r2SCAN with HSE06 band edges gives the point defect Sn_Bi in Bi6HfO8(PO4)2 in C2 (Wyckoff position 4c at (0.01, 0, 0.35)) a 0–0 transition energy for electron capture starting from charge state 0 of 2.13 eV, a reorganization energy for electron capture by the q = 0 defect of 1.15 eV, an average vibrational quantum for electron capture by a centre of charge 0 of 53 meV, a Huang–Rhys factor S (lower bound, electron capture, q = 0) of 21.6, a classical electron capture barrier for charge state 0 of 0.21 eV and a photoluminescence peak energy for radiative recombination of a conduction-band electron with the defect in charge state 0 of 0.98 eV. r2SCAN+U predicts that a disordered solid solution of Ni2Si0.125Ge0.875O4 in Fd-3m has an alloy mixing energy E_mix of 0.8 meV/atom, an alloy interaction parameter of 0.053 eV per shared site, a spin magnetisation per atom of 0.00 μB/atom, a density ρ of 5.95 g/cm3 and a volume in excess of the Vegard's law prediction of 0.0 %. r2SCAN meta-GGA predicts that rock salt HoS(111) surface (half a plane of S termination above Ho) has a surface energy γ of 1.21 J m-2. DD-RSH-CAM gives the point defect La_Ca in BaCaMgAsP in Cmc21 (remark: further charges may be stable) a donor level (+1/0) above E_v of 1.45 eV and a donor level (+1/0) below E_c of 0.02 eV. r2SCAN with HSE06 band edges predicts that the point defect Cl_O in M'-YTaO4 (Wyckoff position 4g (0.25, 0.08, 0.6), chemical potential limit giving the lowest defect formation energy) has a formation energy at the VBM for charge state +1 of -1.84 eV, a formation energy at the VBM for charge state 0 of 2.93 eV and a formation energy at the VBM for charge state -1 of 7.85 eV. r2SCAN meta-GGA gives a dilute Mg solute in Y7Rh3 in P63mc (remark: it replaces Y) a solution energy referenced to the solute chemical potential at saturation of 0.25 eV and a ΔV on adding the solute of -8.9 Å³ per solute atom. r2SCAN meta-GGA predicts that Pr6N3S4Br(103) surface in Pnma (Br (out of SBr) termination above PrS, PrBr, S, S (out of SBr) and S, from the bulk band edges) (remark: 4f levels left out) has an E_vac − E_CBM of 3.56 eV. r2SCAN+rVV10 with HSE06 band edges predicts that Tm on In's site in InGaAlSb3 in Imm2 (in the growth that favours it most) has a formation energy at the VBM for charge state +2 of 2.52 eV, a formation energy at the VBM for charge state 0 of 1.85 eV, a formation energy at the VBM for charge state -1 of 3.65 eV and a formation energy at the VBM for charge state -2 of 4.71 eV. r2SCAN meta-GGA predicts that a random alloy of LuNb0.1Ta0.9O4 in C2/c has a cell volume per atom of 11.8 Å³/atom. HSE06 hybrid DFT predicts that the point defect Se_C in diamond (C) has an emission linewidth at 300 K for hole capture by the +1 charge state of 0.61 eV. r2SCAN+rVV10 predicts that the (100) surface of SrAgBiSe3 in P21/m (ending in Ag over Se) has an outward displacement of the outermost Ag atoms relative to the slab centre of -0.05 angstrom. r2SCAN meta-GGA gives Zn3BeSe4(102) surface in I-42m (Se termination above Zn3BeSe2) a mean in-plane tensile surface stress of 0.4 N/m.